1. aqueous conversion of [La(H2PO4)(H2O)8]²⁺ (tricapped trigonal prismatic, singlet, ligand bound by 1 phosphoryl O, protonated at phosphoryl O ×2) to [La(H2PO4)(H2O)8]²⁺ (tricapped trigonal prismatic, singlet, ligand bound by 1 phosphoryl OH, protonated at coordinated phosphoryl O and phosphoryl O), ligand, in any protonation state: phosphate: r2SCAN-D4/SMD//B3LYP-D4 with no outer waters (remark: not checked against measurements) standard Gibbs energy change at 25 °C 13.4 kJ/mol